DFT results

Sr<sub>2</sub>Rh<sub>4</sub>NiP<sub>3</sub> (P-4m2, tetragonal) (+2% biaxial strain in the (100) plane, other dimensions held) was studied in DFT (PBEsol) (remark: doubtful), where its strain energy E<sub>s</sub> equals 12.24 meV per atom.
Ca2Cd3Cu2 (C2/m) (-1.6% biaxial strain in the (001) plane) was studied in BLYP, where its calculated energy band gap equals 0.00 eV.
Within DFT (PBEsol), Ag2HgSiSSe3 (Cm) is found to have an average volume per atom of 24.2 A^3/atom.
Within r2SCAN meta-GGA, Ta<sub>2</sub>CoIrGe<sub>2</sub> (Pmc2<sub>1</sub>, orthorhombic) (-1.2% biaxial strain in the (100) plane) (remark: doubtful: the average over energy may be far from the value at the Fermi level itself, and can even change the other way) is found to have a DOS within ~0.4 eV of E<sub>F</sub> of 0.400 states/eV per atom.